First-principles data

cubic Mo [Im-3m], argon atoms randomly occupying molybdenum lattice sites, 3.0 defects per 100 lattice sites, static lattice, directionally averaged | PBEsol + Kubo-Greenwood | residual (zero-temperature) resistivity: 25.7 μΩ·cm | ratio of residual resistivity ρ_0 to defect content: 8.6 μΩ cm per % of sites
monoclinic HfO2(-111) fluorinated to 18.3 F atoms/nm², surface F atom (bonded to 2 Hf; 3.1 Å below the adsorbate-free surface's top heavy atom) beside intact adsorbed SiMe3(OMe), surface concentration Γ = 0.76 nm⁻² | r²SCAN on r²SCAN+rVV10 geometries (remark: the surface is metastable, as it has a lower form; a bond of the surface opens) | ground-state q_Bader(F): -0.76 e | final-state partial charge on F from Bader analysis, including the charge of the core hole: -0.03 e
the aqueous cleavage of the Si-O bond of Si(OH)F2-OSiH3 (a cluster model of SiO2) by acid hydrolysis with H3O⁺, 4 further explicit waters, etchant at 1 mol/L, associative path | LC-ωPBE-D3(BJ)/SMD//B3LYP-D4 (remark: this method missed its lab check; the change with temperature is unreliable; probably too high, as the hydronium must stay beside the bond) | log10 of the per-bond transition state theory rate in s⁻¹ at 80 °C in 1 M etchant: 1.8 | log10 of the per-bond transition state theory rate in s⁻¹ at 160 °C in 1 M etchant: 2.0
hexagonal HfB2 [P6/mmm], Bi diffusing by the vacancy mechanism, on the Hf sublattice, in a pair with one Hf vacancy | DFT-r2SCAN (remark: not checked against measurements; may not be converged with the cell's size) | solute–vacancy binding enthalpy at 0 K (positive when the pair is bound): 0.51 eV